Simulation summary

Within r2SCAN, Sb_Si at the (114)[1-10] symmetric tilt grain boundary in C11b MoSi2 (substituting on the most compressed Si site, one solute atom per 0.81 nm²) (remark: not checked against measurements) is found to have a segregation energy from a substitutional site in bulk MoSi2 (negative if bound) of 0.36 eV.
Mn substituting for Si at the coincidence interface of tetragonal MoSi2(110) with N-terminated TiN(111) (substituting on the most open Si site, one solute atom per 0.71 nm², matched at 4:9 surface cells, rotated by 0.1°, TiN strained by 0.9% and 0.6%) was studied in r2SCAN (remark: not checked against measurements; an idealized interface, with no sites tried inside the TiN; the solute relaxes over 1 Å off that site), where its segregation energy from a substitutional site in bulk MoSi2 (negative if bound) equals -1.26 eV.
Al substituting for Si at the coincidence interface of tetragonal MoSi2(110) with Ti(0001) (one solute atom per 0.71 nm², matched at 4:9 surface cells, rotated by 0.1°, Ti strained by 2.8% and 2.5%) was studied in PBEsol (remark: not checked against measurements; an idealized interface, with no sites tried inside the Ti; a lower structure may exist), where its segregation energy from a substitutional site in bulk MoSi2 (negative if bound) (most stable site) equals 0.24 eV.
Within r2SCAN, ruthenium substituted on an Si site at the coincidence interface of tetragonal MoSi2(110) with Si-terminated 3C-polytype SiC(111) (substituting for Si 0.6 Å from the interface plane, one solute atom per 0.71 nm², matched at 4:9 surface cells, rotated by 0.1°, SiC strained by -2% and -2.3%) (remark: not checked against measurements; an idealized interface, with no sites tried inside the SiC; may not be fully relaxed) is found to have a segregation energy from a substitutional site in bulk MoSi2 (negative if bound) of -2.73 eV.